First-principles data

With RPBE, we obtain for Ir2Ge3 in No. 167 (remark: −0.09 eV on another face) an adsorption energy of H less that of OH by RPBE of 0.14 eV. Calculations on CuSn2Sb3 in No. 9 with RPBE (remark: −0.21 eV on another face) yield an adsorption energy of H less that of OH by RPBE of 0.09 eV. With RPBE, we obtain for HfZr3 in No. 194 an adsorption energy of H less that of OH by RPBE of 1.21 eV.